First-principles data

Crystal	System	Method	Remark	Result
Sb impurity at the Σ9 (221)[1-10] symmetric tilt grain boundary in face-centered cubic Cu	1 solute atom per 0.77 nm²	RPBE	only its sign in r2SCAN was checked against measurements	change in Griffith work of interfacial separation per solute atom (Rice-Wang, negative if embrittling), solute kept at the site where cleavage finds it -1.03 eV
W solute at the (10-13)[1-210] symmetrical tilt grain boundary in hcp Ru	1 solute atom per 0.67 nm²	RPBE	only its sign in r2SCAN was checked against measurements	Rice-Wang change in work of separation per solute atom, solute at its most stable site on either fracture surface (negative if embrittling) 0.02 eV
P at the Σ3 (112)[1-10] symmetric tilt grain boundary in fcc Rh	one solute atom per 0.71 nm²	GGA-PBEsol	only its sign in r2SCAN was checked against measurements	Rice-Wang change in work of separation per solute atom, solute at its most stable site on either fracture surface (negative if embrittling) -1.14 eV
oxygen segregated at the Mo(110)∥Si-terminated 3C-SiC(111) coincidence interface	one impurity atom per 0.84 nm², near-coincidence match of 6:5 surface cells, in-plane rotation 19.5°, misfit accommodated by straining SiC 2.3% and 0.2%	GGA-PBEsol	the same calculation in r2SCAN missed its lab check; an idealized interface, with no sites tried inside the SiC	solute-induced change in the work of separation per solute atom in the Rice-Wang model, solute on the Mo side after fracture (negative = embrittling) -2.16 eV
Cl at the Σ11 (332)[1-10] symmetric tilt grain boundary in bcc Mo	one solute atom per 0.93 nm²	r2SCAN meta-GGA	only its sign was checked against measurements	Rice-Wang change in work of separation per solute atom, solute at its most stable site on either fracture surface (negative if embrittling) -4.77 eV; change in the Griffith work of interfacial separation due to the solute (most stable site on either fracture surface) -0.82 J/m²
P at the Ir(111)/TiN(111) coincidence interface with Ti-terminated TiN	one impurity atom per 1.02 nm², near-coincidence match of 16:13 surface cells, in-plane rotation 13.9°, misfit accommodated by straining TiN 0.8% and 0.8%	r2SCAN meta-GGA	this method missed its lab check; an idealized interface, with no sites tried inside the TiN; the conductor would break within itself first	solute-induced change in the work of separation per solute atom in the Rice-Wang model, solute on the Ir side after fracture (negative = embrittling) -2.51 eV; change in ideal work of separation per area, solute remaining on the Ir surface -0.39 J/m²
interstitial C at the coincidence interface of Al-terminated θ-CuAl2(001) with Ti(0001)	solute coverage 1 atom per 1.08 nm², 3:15 coincidence cell, 15° rotation, Ti strained 0.1% and -3.6%	r2SCAN meta-GGA	this method missed its lab check; an idealized interface, with no sites tried inside the Ti; the partner has distorted; the host has moments that may be an artifact; the interface was relaxed in a higher electronic state; the conductor would break within itself first	ΔW_sep per solute atom (Rice-Wang), solute on the CuAl2 fracture surface, negative for embrittlement 2.33 eV; ΔW_sep (solute on the CuAl2 fracture surface) 0.35 J/m²
interstitial H at the Σ3 (112)[1-10] symmetric tilt grain boundary in IrAl with the CsCl structure	1 solute atom per 0.88 nm²	RPBE	not checked against measurements	Rice-Wang change in work of separation per solute atom, solute at its most stable site on either fracture surface (negative if embrittling) -1.23 eV
P on the Ru site at the coincidence interface between RuAl(110) and Ta-terminated TaN(0001) in the WC structure	one impurity atom per 1.51 nm², near-coincidence match of 6:10 surface cells, in-plane rotation 24.7°, misfit accommodated by straining TaN 1.6% and -0.5%	RPBE	the same calculation in r2SCAN missed its lab check; an idealized interface, with no sites tried inside the TaN; a lower, rearranged form isn't counted; the conductor would break within itself first	ΔW_sep per solute atom (Rice-Wang), solute on the RuAl fracture surface, negative for embrittlement -0.96 eV
interstitial B at the (112)[1-10] symmetric tilt grain boundary in C11b WSi2	1 solute atom per 0.82 nm²	r2SCAN meta-GGA	not checked against measurements	Rice-Wang change in work of separation per solute atom, solute at its most stable site on either fracture surface (negative if embrittling) -0.61 eV; change in the Griffith work of interfacial separation due to the solute (most stable site on either fracture surface) -0.12 J/m²; free-surface segregation energy ΔE_seg^FS in WSi2, relative to the solute on an interstitial bulk site, for the most stable site on either fracture surface (negative = segregation favored) -2.87 eV
Cl substituting for Si at the coincidence interface of Si-terminated CoSi2(111) with bcc Ta(110)	solute coverage 1 atom per 1.22 nm², 5:8 coincidence cell, 24.7° rotation, Ta strained 0.5% and -1.5%	RPBE	the same calculation in r2SCAN missed its lab check; an idealized interface, with no sites tried inside the Ta; the conductor would break within itself first	ΔW_sep per solute atom (Rice-Wang), solute on the CoSi2 fracture surface, negative for embrittlement -2.62 eV
F at the coincidence interface of Ir(111) with two sheets of graphene	one solute atom per 0.83 nm², matched at 13:16 surface cells, rotated by 13.9°, graphene strained by -0.5% and -0.5%	r²SCAN+rVV10	the same calculation in r2SCAN missed its lab check; an idealized interface, with no sites tried inside the graphene	solute-induced change in the work of separation per solute atom in the Rice-Wang model, solute on the Ir side after fracture (negative = embrittling) -0.79 eV; change in ideal work of separation per area, solute remaining on the Ir surface -0.15 J/m²
Si substituting for Ni at the coincidence interface of NiAl(110) with Si-terminated 3C-SiC(111)	one impurity atom per 1.16 nm², near-coincidence match of 10:14 surface cells, in-plane rotation 10.9°, misfit accommodated by straining SiC 1.4% and -0.6%	GGA-PBEsol	the same calculation in r2SCAN missed its lab check; an idealized interface, with no sites tried inside the SiC; includes a transfer of charge that parted faces wouldn't have	ΔW_sep per solute atom (Rice-Wang), solute on the SiC fracture surface, negative for embrittlement -1.02 eV
Mg-for-Al substitution at the Σ5 (310)[001] symmetric tilt grain boundary in NiAl of CsCl type	1 solute atom per 0.78 nm²	GGA-PBEsol	not checked against measurements	change in Griffith work of interfacial separation per solute atom (Rice-Wang, negative if embrittling), solute kept at the site where cleavage finds it -0.04 eV
fcc Ir symmetric tilt Σ5 (310)/[001] GB with Co solute	1 solute atom per 0.94 nm²	r2SCAN meta-GGA	only its sign was checked against measurements	Rice-Wang change in work of separation per solute atom, solute at its most stable site on either fracture surface (negative if embrittling) -0.68 eV; change in the Griffith work of interfacial separation due to the solute (most stable site on either fracture surface) -0.12 J/m²
interfacial O in the Ir(111)/N-TaN(0001) coincidence interface (N-terminated TaN, WC structure type)	one impurity atom per 1.02 nm², near-coincidence match of 16:13 surface cells, in-plane rotation 13.9°, misfit accommodated by straining TaN 2.7% and 2.7%	RPBE	the same calculation in r2SCAN missed its lab check; an idealized interface, with no sites tried inside the TaN; the fracture surfaces are metastable	solute-induced change in the work of separation per solute atom in the Rice-Wang model, solute on the Ir side after fracture (negative = embrittling) -1.99 eV